First-principles data

Formula & Space group & Theory & Result \\
\hline
Ca$_2$PdSi$_3$ & P6/mmm, No. 191 & r2SCAN meta-GGA & imaginary part of the interband dielectric function at 0.5 eV 28; imaginary part of the interband dielectric function at 0.75 eV 12; imaginary part of the interband dielectric function at 1 eV 14; imaginary part of the interband dielectric function at 1.25 eV 11; imaginary part of the interband dielectric function at 1.5 eV 11; imaginary part of the interband dielectric function at 2 eV 10 \\
MgO$_9$Ru$_2$Sr$_3$ & P2$_1$/c, No. 14 & r2SCAN shifted to the HSE06 gap & static index of refraction (electronic only) 2.42; optical dielectric constant 5.86; refractive index at 589 nm 2.67; static electronic birefringence 0.041; refractive-index anisotropy at 589 nm 0.084; direct absorption onset at α = 1 μm⁻¹ 2.70 eV \\